nitrided SiO2 on Si(001), O atom (bonded to 2 Si at 1.59 to 1.60 Å with an angle of 168°; 4.0 Å from the defect's centre; 2.9 Å into the amorphous SiO2 from the interface) at a Si dangling bond (backed by three Si, a model of the Pb1 centre) with added F (charge 0; at the interface) in a stack by PBEsol ΔSCF on HSE06 geometries (remark: atoms' shifts narrowly missed their lab check; one small model of the interface) -> core-level O 1s binding-energy shift (relative to the same atom without the defect) -0.06 eV, initial-state part of the O 1s shift (relative to the same atom without the defect) -0.08 eV, final-state (screening) part of the O 1s shift (relative to the same atom without the defect) 0.02 eV
amorphous In-Ga mixed oxide with a molar In-to-Ga ratio of 1:5, O atom (neighbours Ga at 1.83 Å (which has 4 O), Ga at 1.89 Å (4 O), In at 2.18 Å (4 O); 3.29 Å from the defect) at interstitial H (charge -1; as H on metal; nearest metals In at 1.8 Å, Ga at 2.5 Å, Ga at 2.7 Å, Ga at 2.9 Å and Ga at 3.0 Å) by r2SCAN ΔSCF (remark: not checked against measurements; a learned potential made the glass; usually not the lowest form at this charge; without the cell's charged background, about 0.2 eV higher per unit of positive charge) -> core-level O 1s binding-energy shift (relative to its element's mean in the defect-free film) -0.21 eV